DFT results

* GaAs (gallium arsenide), tin dopant on an arsenic site, q = +1, spin state 2S = 2: HSE06 (remark: rough, as its electronic state depends on the k-points) on-site force constant of Sn along the softest direction 6.9 eV/Å², middle eigenvalue of the on-site force-constant matrix of Sn 6.9 eV/Å², Sn self-force constant along the stiffest principal axis 11.5 eV/Å²